DFT results

- Ba2LaCo2TaO8 [P2/m, monoclinic]: r2SCAN+U per-atom electron population of the occupied Co(3d) states 7.2, barycentre of the filled part of the Co 3d band referenced to the valence band edge Ev -3.11 eV, per-atom electron population of the occupied Ta(5d) states 2.3, barycentre of the filled part of the Ta 5d band referenced to the valence band edge Ev -5.33 eV, per-atom electron population of the occupied O(2p) states 5.1, barycentre of the filled part of the O 2p band referenced to the valence band edge Ev -3.38 eV
- Mg2PtGe [P2_1/m, monoclinic]: r2SCAN per-atom electron population of the occupied Pt(5d) states 9.3, normalized first moment of the occupied Pt 5d projected density of states about EF -3.69 eV, per-atom electron population of the occupied Ge(4s) states 1.7, normalized first moment of the occupied Ge 4s projected density of states about EF -8.84 eV, per-atom electron population of the occupied Ge(4p) states 3.6, normalized first moment of the occupied Ge 4p projected density of states about EF -3.38 eV
- V2Te3Se [Pm, monoclinic]: r2SCAN+rVV10 per-atom electron population of the occupied V(3d) states 3.9, normalized first moment of the occupied V 3d projected density of states about EF -1.90 eV, per-atom electron population of the occupied Te(5s) states 1.9, normalized first moment of the occupied Te 5s projected density of states about EF -11.16 eV, per-atom electron population of the occupied Te(5p) states 4.3, normalized first moment of the occupied Te 5p projected density of states about EF -2.80 eV
- C20H12Ag2O4 [C2/c]: r2SCAN+rVV10 per-atom electron population of the occupied Ag(4d) states 9.8, barycentre of the filled part of the Ag 4d band referenced to the valence band edge Ev -2.25 eV, per-atom electron population of the occupied H(1s) states 0.7, barycentre of the filled part of the H 1s band referenced to the valence band edge Ev -6.19 eV, per-atom electron population of the occupied C(2p) states 2.7, barycentre of the filled part of the C 2p band referenced to the valence band edge Ev -5.15 eV